Calculated properties

## B2NP [P3m1, No. 156]
r2SCAN results
direction-averaged hole mass m_h (harmonic mean): 0.308 m_e